Calculated properties

| formula | system | functional | remark | result |
|---|---|---|---|---|
| Ag(111) (clean surface) | ordered monolayer of the alkyne C10H18 (R-C≡CH → RCC* + ½ H2, R = octyl), grafting density 5.56 molecules/nm², 2 per simulation cell | optB88-vdW on rev-vdW-DF2 geometries | not checked against measurements | energy of reaction per attached molecule starting from the unfunctionalised substrate and the gas (negative if downhill) -0.94 eV |
| fluorinated monoclinic HfO2(-111) with a surface F density of 18.3 × 10¹⁴ cm⁻² | O atom (bonded to C, and to Hf of the surface) of intact adsorbed W(CO)6, at a coverage of 0.76/nm² | r2SCAN ΔSCF on r2SCAN+rVV10 geometries | its lab check passed, but had no case like this; the surface is metastable, as it has a lower form; a bond of the surface opens | O 1s core ionization energy (relative to the vacuum level of the surface with no adsorbate, calibrated using one experimental peak) 539.70 eV; O 1s binding energy shift relative to the substrate peak 1.86 eV; initial-state term of ΔEB(O 1s) relative to the substrate line 1.49 eV; final-state component of the O 1s CLS (referenced to the substrate line) 0.37 eV |